First-principles data

HSE12 run on IrCs2Cl4Br2 [#139], (100) surface, 3.7 Å film (remark: doubtful: this k-mesh is coarse for a metal) finished: EA = 5.3 eV
DFT-PBEsol run on strontium magnesium zinc fluoride (SrMgZn2F8) [#65], (010) surface, 3.5 Å film finished: EA = 3.0 eV